Calculated properties

At the r2SCAN+rVV10 level, melt-quenched amorphous Si₂₃.₇Al₈.₆Ca₃.₆O₆₄ (remark: a learned potential made the glass) shows a material density of 2.512 g/cc, a Young's modulus (Y) of 76.6 GPa, a mean number of nearest neighbours around a cation of 4.29, an avg. bond length of 1.782 Å and a ΔEf of -3.06 eV atom⁻¹.
According to r2SCAN with HSE06's shift, melt-quenched amorphous ZTO (Zn:Sn = 56:44) (remark: a learned potential made the glass) has a RI at 633 nm of 2.076.
At the r2SCAN+rVV10 level, melt-quenched amorphous Ta₁₈.₅Zr₁₁.₈O₆₉.₇ (remark: a learned potential made the glass) shows a material density of 6.822 g/cc, a Young's modulus (Y) of 102 GPa, a mean number of nearest neighbours around a cation of 5.98, an avg. bond length of 2.035 Å and a ΔEf of -3.25 eV atom⁻¹.
At the r2SCAN+rVV10 level, melt-quenched amorphous (Ti₀.₈₈Si₀.₁₂)O₂ (remark: a learned potential made the glass) shows a material density of 3.724 g/cc, a Young's modulus (Y) of 112 GPa, a mean number of nearest neighbours around a cation of 5.39, an avg. bond length of 1.911 Å and a ΔEf of -3.23 eV atom⁻¹.
At the r2SCAN with HSE06's shift level, melt-quenched amorphous germanium-tellurium-selenium-sulfur (14 at.% Ge, 36 at.% Te, 25 at.% Se and 25 at.% S) (remark: a learned potential made the glass; this method failed a lab check: Tauc gap, between like materials) shows a calculated Tauc gap of 1.01 eV.
According to r2SCAN with HSE06's shift, melt-quenched amorphous Si₁₈.₈B₁₇.₄O₆₃.₈ (remark: a learned potential made the glass) has a calculated Tauc gap of 8.29 eV and a RI at 633 nm of 1.464.
According to r2SCAN with HSE06's shift, melt-quenched amorphous Ti₂₀.₅Bi₁₁.₆Zr₃.₂O₆₄.₇ (remark: a learned potential made the glass) has a calculated Tauc gap of 3.67 eV and a RI at 633 nm of 2.442.
According to r2SCAN+rVV10, melt-quenched amorphous germanium-arsenic-antimony-tellurium (5 at.% Ge, 45 at.% As, 20 at.% Sb and 30 at.% Te) (remark: a learned potential made the glass) has a material density of 5.477 g/cc, a Young's modulus (Y) of 24.2 GPa, a ⟨CN⟩ of 2.82, an avg. bond length of 2.660 Å and a ΔEf of 0.0827 eV atom⁻¹.
According to r2SCAN with HSE06's shift, melt-quenched amorphous silicon-tellurium (31 at.% Si and 69 at.% Te) (remark: a learned potential made the glass) has a RI at 1550 nm of 2.976.
According to r2SCAN+rVV10, melt-quenched amorphous Pb₂₄.₇Ba₂₂.₂Bi₂.₅O₅₀.₆ (remark: a learned potential made the glass) has a material density of 6.990 g/cc, a Young's modulus (Y) of 32.7 GPa, a mean number of nearest neighbours around a cation of 4.31, an avg. bond length of 2.510 Å and a ΔEf of -1.94 eV atom⁻¹.
According to r2SCAN+rVV10, melt-quenched amorphous (Hf₀.₈₆Si₀.₁₄)O₂ (remark: a learned potential made the glass) has a material density of 8.420 g/cc, a Young's modulus (Y) of 134 GPa, a mean number of nearest neighbours around a cation of 6.01, an avg. bond length of 2.059 Å and a ΔEf of -3.61 eV atom⁻¹.
According to a learned potential, melt-quenched amorphous silicon-arsenic-sulfur (14 at.% Si, 27 at.% As and 59 at.% S) has a mass density ρm of 2.437 g/cc, a number density of 34.07 atoms/nm³ and a ⟨r⟩ of 2.558.
At the HSE level, melt-quenched amorphous germanium-arsenic-selenium-sulfur (11.5 at.% Ge, 24 at.% As, 23.2 at.% Se and 41.3 at.% S) (remark: a learned potential made the glass) shows a calculated electronic band gap ignoring tail states of 2.68 eV.
At the r2SCAN with HSE06's shift level, melt-quenched amorphous B₁₄.₃Si₁₂Al₁₁.₃O₆₂.₄ (remark: a learned potential made the glass) shows a calculated Tauc gap of 7.05 eV and a RI at 633 nm of 1.510.
At the r²SCAN level, amorphous Co49Fe40Hf11 (remark: a learned potential made the glass) shows a material density of 9.446 g/cc, a ⟨CN⟩ of 12.7, an avg. bond length of 2.616 Å and a ΔEf of -0.00814 eV atom⁻¹.
According to r²SCAN, melt-quenched amorphous Si₃₅Al₁.₈O₄₄.₂N₁₉ (remark: a learned potential made the glass) has an εs of 5.10.
According to r²SCAN, amorphous iron-cobalt-boron (72 at.% Fe, 15 at.% Co and 13 at.% B) (remark: a learned potential made the glass) has a material density of 7.624 g/cc, a ⟨CN⟩ of 12.4, an avg. bond length of 2.508 Å and a ΔEf of 0.0481 eV atom⁻¹.
According to r2SCAN+rVV10, melt-quenched amorphous B/Y-doped SiO₂ (15 cation % B and 8 cation % Y) (remark: a learned potential made the glass) has a material density of 2.435 g/cc, a Young's modulus (Y) of 61.7 GPa, a mean number of nearest neighbours around a cation of 3.98, an avg. bond length of 1.670 Å and a ΔEf of -2.96 eV atom⁻¹.
At the r2SCAN with HSE06's shift level, melt-quenched amorphous germanium-tellurium-sulfur (50 at.% Ge, 19 at.% Te and 31 at.% S) (remark: a learned potential made the glass; this method failed a lab check: Tauc gap, between like materials) shows a calculated Tauc gap of 0.462 eV.
According to r²SCAN, non-crystalline Hf–La–Lu–O–N (31.1 at.% Hf, 4.8 at.% La, 4 at.% Lu, 30.1 at.% O and 30.1 at.% N) (remark: a learned potential made the glass) has an εs of 24.1.
According to r²SCAN, melt-quenched amorphous Ta₁₆.₈Al₅.₅Nb₄.₉Hf₃.₄O₆₉.₄ (remark: a learned potential made the glass) has an εs of 15.4.
According to r²SCAN, melt-quenched amorphous germanium-antimony-tellurium-sulfur (20 at.% Ge, 5 at.% Sb, 27 at.% Te and 48 at.% S) (remark: a learned potential made the glass) has an εs of 13.1.
According to r2SCAN+rVV10, amorphous Ti50La44Hf6 oxide (remark: a learned potential made the glass) has a material density of 5.344 g/cc, a Young's modulus (Y) of 84.2 GPa, a mean number of nearest neighbours around a cation of 6.27, an avg. bond length of 2.235 Å and a ΔEf of -3.59 eV atom⁻¹.
At the r²SCAN level, non-crystalline Zn–Ge–W–Al–O (20.2 at.% Zn, 11.7 at.% Ge, 4.7 at.% W, 2.3 at.% Al and 61.1 at.% O) (remark: a learned potential made the glass) shows an εs of 12.1.
At the r²SCAN level, melt-quenched amorphous La₂₄.₆Zr₁₃.₈O₅₅.₄N₆.₂ (remark: a learned potential made the glass) shows an εs of 25.2.
According to r2SCAN with HSE06's shift, amorphous Ge43Sb20Sn6S31 (remark: a learned potential made the glass; this method failed a lab check: Tauc gap, between like materials) has a calculated Tauc gap of 0.399 eV.
At the r2SCAN with HSE06's shift level, amorphous Bi61Te39 oxide (remark: a learned potential made the glass) shows a calculated Tauc gap of 3.40 eV and a RI at 633 nm of 2.319.
At the a learned potential level, melt-quenched amorphous gallium-germanium-antimony-sulfur (15 at.% Ga, 40 at.% Ge, 5 at.% Sb and 40 at.% S) shows a mass density ρm of 4.014 g/cc, a number density of 41.38 atoms/nm³ and a ⟨r⟩ of 3.308.
At the r²SCAN level, amorphous titanium-calcium-iron (56 at.% Ti, 32 at.% Ca and 12 at.% Fe) (remark: a learned potential made the glass) shows a material density of 3.152 g/cc, a ⟨CN⟩ of 12.0, an avg. bond length of 3.171 Å and a ΔEf of 0.221 eV atom⁻¹.
According to r2SCAN+D3, melt-quenched amorphous GaAs₄Te₅ (remark: a learned potential made the glass) has a formation energy E_f of 0.0190 eV atom⁻¹.
According to r2SCAN+rVV10, melt-quenched amorphous Si₂₆.₁B₈.₇O₆₅.₂ (remark: a learned potential made the glass) has a material density of 2.145 g/cc, a Young's modulus (Y) of 52.9 GPa, a mean number of nearest neighbours around a cation of 3.75, an avg. bond length of 1.570 Å and a ΔEf of -2.86 eV atom⁻¹.
According to r²SCAN, melt-quenched amorphous Si₃Te₅S₂ (remark: a learned potential made the glass) has an εs of 9.11.